DFT results

r2SCAN meta-GGA gives the (0 1 0) face of YPdAl2 (#63) (Y-terminated, with 2 Al beneath) a tensile surface stress averaged over directions of 0.5 N/m.

r2SCAN+rVV10 with HSE06 band edges predicts that Te(Cd) in CdZnTe2 (#122) (in the growth regime where the defect forms most readily) has a formation energy with Fermi level at valence band top (charge +2) of 0.97 eV, a formation energy with Fermi level at valence band top (charge +1) of 1.05 eV, a formation energy with Fermi level at valence band top (charge 0) of 1.51 eV, a formation energy with Fermi level at valence band top (charge -1) of 2.86 eV and a formation energy with Fermi level at valence band top (charge -2) of 4.34 eV.

HSE06 hybrid DFT predicts that the (10-1) surface of Sr5CaSe6 (C2/m) (ending in Sr5CaSe6 over Sr5CaSe6, from the bulk band edges) has an ionization energy of 5.1 eV.

HSE06 hybrid DFT gives the (0 1 0) face of Mn2HfWO8 (#65) (terminated by 2 O, with Mn2HfWO4 beneath, from the bulk band edges) an electron affinity of 5.1 eV.

r2SCAN with HSE06 band edges gives Y(i) in spinel Y2MgS4 (remark: further charges may be stable) a unpaired electrons (charge +3) of 0.00, a unpaired electrons (charge +2) of 1 and a unpaired electrons (charge +1) of 0.00.

r2SCAN meta-GGA gives the (0 1 3) face of BaSr2FeO5 (#71) (O-terminated, with SrO beneath) a work function of 3.8 eV.

r2SCAN+rVV10 gives NpSnBr6 (#12) a theoretical band gap of 1.1 eV.

r2SCAN with HSE06 band edges predicts that Cl(O) in Ruddlesden-Popper Sr2HfO4 (Wyckoff site 4e at 0, 0, 0.16, growth conditions giving the lowest defect formation energy) (remark: The perfect crystal gains by a distortion that a defect or a carrier set off in another calculation, so it is probably unstable at 0 K, and these numbers are for the undistorted form) has a formation energy with Fermi level in mid gap of -0.29 eV.